First-principles data

Compound & Space group & Case & experiment & Theory & Remark & Result \\
\hline
SnGe2Se2Te & P3m1 & Sb substituting for Ge (site 2 of 4), 1 in 12 & - & hybrid DFT (HSE06) & - & calculated largest Eg near the Fermi energy 0.305 eV; calculated occupied-unoccupied gap 0.000 eV \\
orthorhombic CuTa2O6 & Imm2, no. 44 & - & CuTa2O6 (phase not stated): band gap = 2.4 eV (approximate) & WC & doubtful & calculated largest Eg near the Fermi energy 1.646 eV \\
Zn6S2Se3Te & P-4m2 & neutral Se vacancy (site 2 of 2), 24-atom cell & - & DFT (PBEsol) & - & calculated largest Eg near the Fermi energy 1.129 eV; calculated occupied-unoccupied gap 1.129 eV \\
orthorhombic CsCaBr3 & Cmcm, no. 63 & barium substitutional on cesium, substitution level 1/6 & - & vdW-DF3-opt2 & - & calculated largest Eg near the Fermi energy 4.202 eV; calculated occupied-unoccupied gap 0.000 eV \\
Cu2ZnSiS2Te2 & Fmm2 & - & - & SCAN+rVV10 & - & calculated largest Eg near the Fermi energy 0.337 eV; calculated occupied-unoccupied gap 0.337 eV \\
Mg4CdZn3O8 & P1 & neutral Mg vacancy (site 1 of 4), 32-atom cell & - & hybrid DFT (HSE06) & - & calculated largest Eg near the Fermi energy 1.425 eV; calculated occupied-unoccupied gap 0.826 eV; total magnetic moment per cell 2 μB; largest on-site spin moment 0.442 μB \\
cubic CuBC4N4 & P-43m, no. 215 & ruthenium substitutional on copper, substitution level 1/4 & - & DD-RSH-CAM & - & calculated largest Eg near the Fermi energy 4.951 eV; calculated occupied-unoccupied gap 4.951 eV; total magnetic moment per cell 3 μB; largest on-site spin moment 2.090 μB \\
triclinic Li3VOF5 & P1, no. 1 & - & - & hybrid DFT (HSE06) & doubtful & calculated largest Eg near the Fermi energy 4.392 eV \\